TiV3Ge2C2 (P3m1) by DFT (r2SCAN) -> Fermi-level DOS projected onto Ti 3d orbitals (per eV per Ti atom) 0.54, Fermi-level DOS projected onto V 3d orbitals (per eV per V atom) 0.88, Fermi-level DOS projected onto Ge 4s orbitals (per eV per Ge atom) 0.031, Fermi-level DOS projected onto Ge 4p orbitals (per eV per Ge atom) 0.20, Fermi-level DOS projected onto C 2p orbitals (per eV per C atom) 0.065
La6Rh2PtN (R3) by DFT (r2SCAN) -> Fermi-level DOS projected onto La 5d orbitals (per eV per La atom) 0.91, Fermi-level DOS projected onto La 4f orbitals (per eV per La atom) 0.088, Fermi-level DOS projected onto Rh 4d orbitals (per eV per Rh atom) 0.20, Fermi-level DOS projected onto Pt 5d orbitals (per eV per Pt atom) 0.10, Fermi-level DOS projected onto N 2p orbitals (per eV per N atom) 0.090
Mn3Pd12Pt (P4/mmm) by DFT (r2SCAN) -> Fermi-level DOS projected onto Mn 3d orbitals (per eV per Mn atom) 0.16, Fermi-level DOS projected onto Pd 4d orbitals (per eV per Pd atom) 0.87, Fermi-level DOS projected onto Pt 5d orbitals (per eV per Pt atom) 1.35
YMn6Al6 (Imm2) by DFT (r2SCAN) -> Fermi-level DOS projected onto Y 4d orbitals (per eV per Y atom) 0.51, Fermi-level DOS projected onto Mn 3d orbitals (per eV per Mn atom) 0.62, Fermi-level DOS projected onto Al 3p orbitals (per eV per Al atom) 0.23
NbRh2Ir (P4/mmm) by DFT (r2SCAN) -> Fermi-level DOS projected onto Nb 4d orbitals (per eV per Nb atom) 0.21, Fermi-level DOS projected onto Rh 4d orbitals (per eV per Rh atom) 0.44, Fermi-level DOS projected onto Ir 5d orbitals (per eV per Ir atom) 0.44
PrV2Al20 (Fd-3m) by DFT (r2SCAN) -> Fermi-level DOS projected onto Pr 5d orbitals (per eV per Pr atom) 0.50, Fermi-level DOS projected onto V 3d orbitals (per eV per V atom) 0.75, Fermi-level DOS projected onto Al 3p orbitals (per eV per Al atom) 0.19
BaNiCrS3 (Cmcm) by DFT (r2SCAN) -> Fermi-level DOS projected onto Ba 5d orbitals (per eV per Ba atom) 0.13, Fermi-level DOS projected onto Ni 3d orbitals (per eV per Ni atom) 1.03, Fermi-level DOS projected onto Cr 3d orbitals (per eV per Cr atom) 0.40, Fermi-level DOS projected onto S 3p orbitals (per eV per S atom) 0.19
Mo3Cr3B4 (Amm2) by DFT (r2SCAN) -> Fermi-level DOS projected onto Mo 4d orbitals (per eV per Mo atom) 0.52, Fermi-level DOS projected onto Cr 3d orbitals (per eV per Cr atom) 0.98, Fermi-level DOS projected onto B 2p orbitals (per eV per B atom) 0.083
Nb3W13 (Amm2) by DFT (r2SCAN) -> Fermi-level DOS projected onto Nb 4d orbitals (per eV per Nb atom) 0.33, Fermi-level DOS projected onto W 5d orbitals (per eV per W atom) 0.29
NiSn (P6_3/mmc) by DFT (r2SCAN) -> Fermi-level DOS projected onto Ni 3d orbitals (per eV per Ni atom) 0.47, Fermi-level DOS projected onto Sn 5s orbitals (per eV per Sn atom) 0.052, Fermi-level DOS projected onto Sn 5p orbitals (per eV per Sn atom) 0.38
NiRh6Al5 (Cmmm) by DFT (r2SCAN) -> Fermi-level DOS projected onto Ni 3d orbitals (per eV per Ni atom) 0.72, Fermi-level DOS projected onto Rh 4d orbitals (per eV per Rh atom) 0.27, Fermi-level DOS projected onto Al 3p orbitals (per eV per Al atom) 0.061
MnCu8 (I4/mmm) by DFT (r2SCAN) -> Fermi-level DOS projected onto Mn 3d orbitals (per eV per Mn atom) 0.45, Fermi-level DOS projected onto Cu 3d orbitals (per eV per Cu atom) 0.11
Pd4Au3Sn2 (C2/m) by DFT (r2SCAN) -> Fermi-level DOS projected onto Pd 4d orbitals (per eV per Pd atom) 0.22, Fermi-level DOS projected onto Au 5d orbitals (per eV per Au atom) 0.092, Fermi-level DOS projected onto Sn 5s orbitals (per eV per Sn atom) 0.099, Fermi-level DOS projected onto Sn 5p orbitals (per eV per Sn atom) 0.37
TiSb2 (I4/mcm) by DFT (r2SCAN) -> Fermi-level DOS projected onto Ti 3d orbitals (per eV per Ti atom) 0.32, Fermi-level DOS projected onto Sb 5s orbitals (per eV per Sb atom) 0.004, Fermi-level DOS projected onto Sb 5p orbitals (per eV per Sb atom) 0.090
ScZrNi2Sb2 (I-42d) by DFT (r2SCAN) -> Fermi-level DOS projected onto Sc 3d orbitals (per eV per Sc atom) 0.49, Fermi-level DOS projected onto Zr 4d orbitals (per eV per Zr atom) 0.74, Fermi-level DOS projected onto Ni 3d orbitals (per eV per Ni atom) 0.35, Fermi-level DOS projected onto Sb 5s orbitals (per eV per Sb atom) 0.009, Fermi-level DOS projected onto Sb 5p orbitals (per eV per Sb atom) 0.16
Mg2Pd3Ga (Cmmm) by DFT (r2SCAN) -> Fermi-level DOS projected onto Pd 4d orbitals (per eV per Pd atom) 0.24, Fermi-level DOS projected onto Ga 4s orbitals (per eV per Ga atom) 0.093, Fermi-level DOS projected onto Ga 4p orbitals (per eV per Ga atom) 0.50
SnAsN (P2_1/c) by r²SCAN+rVV10 -> Fermi-level DOS projected onto Sn 5s orbitals (per eV per Sn atom) 0.10, Fermi-level DOS projected onto Sn 5p orbitals (per eV per Sn atom) 0.17, Fermi-level DOS projected onto As 4s orbitals (per eV per As atom) 0.022, Fermi-level DOS projected onto As 4p orbitals (per eV per As atom) 0.18, Fermi-level DOS projected onto N 2p orbitals (per eV per N atom) 0.003
HfNiCuAl (P-3m1) by DFT (r2SCAN) -> Fermi-level DOS projected onto Hf 5d orbitals (per eV per Hf atom) 0.78, Fermi-level DOS projected onto Ni 3d orbitals (per eV per Ni atom) 0.34, Fermi-level DOS projected onto Cu 3d orbitals (per eV per Cu atom) 0.12, Fermi-level DOS projected onto Al 3p orbitals (per eV per Al atom) 0.33
Mg5Ag4In4 (I4/m) by DFT (r2SCAN) -> Fermi-level DOS projected onto Ag 4d orbitals (per eV per Ag atom) 0.043, Fermi-level DOS projected onto In 5s orbitals (per eV per In atom) 0.14, Fermi-level DOS projected onto In 5p orbitals (per eV per In atom) 0.45
Sc3Mg2Pt3 (P6_3/mcm) by DFT (r2SCAN) -> Fermi-level DOS projected onto Sc 3d orbitals (per eV per Sc atom) 0.98, Fermi-level DOS projected onto Pt 5d orbitals (per eV per Pt atom) 0.13
BiCrIrO6 (P4_2nm) by r²SCAN+U -> Fermi-level DOS projected onto Bi 6s orbitals (per eV per Bi atom) 0.056, Fermi-level DOS projected onto Bi 6p orbitals (per eV per Bi atom) 0.006, Fermi-level DOS projected onto Cr 3d orbitals (per eV per Cr atom) 0.043, Fermi-level DOS projected onto Ir 5d orbitals (per eV per Ir atom) 0.28, Fermi-level DOS projected onto O 2p orbitals (per eV per O atom) 0.056
Pd4Pt3Cu2 (C2/m) by DFT (r2SCAN) -> Fermi-level DOS projected onto Pd 4d orbitals (per eV per Pd atom) 1.02, Fermi-level DOS projected onto Pt 5d orbitals (per eV per Pt atom) 1.28, Fermi-level DOS projected onto Cu 3d orbitals (per eV per Cu atom) 0.31
ordered Zn4As2.5P0.5 (F-43m) by DFT (r2SCAN) -> Fermi-level DOS projected onto Zn 3d orbitals (per eV per Zn atom) 0.024, Fermi-level DOS projected onto As 4s orbitals (per eV per As atom) 0.005, Fermi-level DOS projected onto As 4p orbitals (per eV per As atom) 0.82, Fermi-level DOS projected onto P 3p orbitals (per eV per P atom) 0.16
FePd2Te6 (C2/m) by r²SCAN+rVV10 -> Fermi-level DOS projected onto Fe 3d orbitals (per eV per Fe atom) 0.99, Fermi-level DOS projected onto Pd 4d orbitals (per eV per Pd atom) 0.28, Fermi-level DOS projected onto Te 5s orbitals (per eV per Te atom) 0.027, Fermi-level DOS projected onto Te 5p orbitals (per eV per Te atom) 0.44